Computed values

compound	space group	case	theory	result
CaZn2O3	Pmmn, No. 59	-	DFT-r2SCAN	conduction-band effective mass 0.31 m_0
AgAlS2	P3m1, No. 156	-	PET-OMat-S (machine-learned potential)	Voigt–Reuss–Hill shear modulus 11.00 GPa; E_Hill 31.48 GPa; elastic modulus C11 90.83 GPa; elastic modulus C12 76.44 GPa; elastic modulus C13 47.09 GPa; elastic modulus C33 168.0 GPa
C3H6MoN2O6	P2_1/m, No. 11	under 1.5 GPa	DFT-HSE06	computed Eg 4.04 eV
C4H16B5NO11	P1	+1.5% biaxial strain in the (001) plane	HSE06+D3	computed Eg 7.19 eV
L12 ScIr3	-	under 2 GPa	DFT-r2SCAN	incompressibility 274 GPa
RbCuInF6	P-31c, No. 163	-	SevenNet-0 (machine-learned potential)	mean atomic volume 18.2 Å³/atom
Sc6Bi2SbTe3	C2/m	-4.5% biaxial strain in the (001) plane	DFT-r2SCAN	mean atomic volume 24.9 Å³/atom
Mn3Si	Pm-3n, No. 223	-	MACE-MPA-0 (machine-learned potential)	softest optical mode frequency at q = 0 (negative if unstable) 102.2 cm⁻¹